Computed values

Within r2SCAN+D3(BJ), In2Ga2AlSb5 (I-4m2) is found to have a hole mass (harmonic mean over directions) of 0.073 m_e.
Within DFT-HSE06, a neutral Sb interstitial in Ti6CSb2 (P-62m) (27-atom cell) is found to have a density of states within about 0.4 eV of the Fermi level of 0.462 states/eV per atom.
A neutral Ta-on-W antisite in Ta3W2N5 (P-6m2) (40-atom cell) was studied in DFT-HSE06, where its density of states within about 0.4 eV of the Fermi level equals 0.284 states/eV per atom.
O substituting for B in NiB (Cmcm) (8.33% O) was studied in HISS, where its density of states within about 0.4 eV of the Fermi level equals 0.193 states/eV per atom.